Formula, Symmetry, System, Theory, Result
tetragonal perovskite PbTiO3, -, "Pb-site Sb (SbPb), 1 of 8 replaced", r²SCAN+rVV10, highest spin magnetic moment among all atomic sites 0.123 μB
Cu3SbSe4, I-42m, "Ga substituting for Sb, 1 in 4", HSE06, density of states within about 0.4 eV of the Fermi energy 0.278 states/eV per atom
Ga6NP2As3, Pm, "N-site C (CN), 1 of 4 replaced", r2SCAN, substitutional energy 1.54 eV
Ru2NiCu5 intermetallic, P3m1, -, PET-OMat-S (machine-learned potential), ΔEf 0.15 eV atom⁻¹